Simulation summary

Mg$_{12}$Sc$_{2}$N$_{3}$ (space group R$\bar{3}$m) by r2SCAN meta-GGA => shear elastic modulus 35 GPa, Young's modulus E 88 GPa
trifluoramine oxide (NOF$_{3}$) (space group Pa$\bar{3}$), (2 1 0) surface plane by r2SCAN meta-GGA => surface energy σ 0.02 J m⁻²
Ga$_{4}$ZnN$_{5}$ (space group I$\bar{4}$) by r2SCAN meta-GGA => bulk modulus K 183 GPa
Ga$_{3}$AsP$_{3}$H$_{3}$ (space group P6$_{3}$mc), NM calculation by HSEsol => calculated E$_{g}$ (direct) 2.09 eV, mass per unit volume 3.67 g/cm^3
B2P2O7F2 (space group P-3) by r2SCAN meta-GGA => E$_{form}$ -2.49 eV/atom
Cs4BeBiAs (space group P21/m), (20-1) surface by r2SCAN+rVV10 => surface energy σ 0.22 J m⁻²
Ag3Cu3V2Te8 (space group R3m) by r2SCAN meta-GGA => shear elastic modulus 13 GPa, Young's modulus E 33 GPa
In$_{2}$Cd$_{3}$HgAs$_{2}$S$_{4}$ (space group P1), (0 1 0) surface plane by r2SCAN meta-GGA => surface energy σ 0.37 J m⁻²
Sr$_{2}$GeI$_{2}$ (space group P2$_{1}$/m), temperature: 600, bands: hse06, carriers: electrons, doping: 19 by AMSET without the carriers' screening of phonons (r2SCAN's bands fitted to HSE06's, with spin-orbit coupling) => polar optical phonon scattering rate of electrons in the pure crystal at 600 K 263.7 per ps, AMSET-predicted Seebeck coefficient α at 600 K for 10¹⁹ cm⁻³ electron doping -409 μV K⁻¹
Fe$_{2}$SrO$_{4}$ (space group P2$_{1}$) by HSE06 hybrid DFT => calculated E$_{g}$ (direct) 4.62 eV, calculated electronic band gap E$_{g}$ with SOC included 4.59 eV
TlScSe2 (space group P63/mmc) by r2SCAN meta-GGA => volume per atom 26.1 Å3/atom
La2RhIrO6 (space group C2/m) by r2SCAN meta-GGA => volume per atom 12.4 Å3/atom